| formula | theory | energy relative to the P3m1 structure [meV/atom] |
|---|---|---|
| 3C-SiC | rev-vdW-DF2 | -826.7 |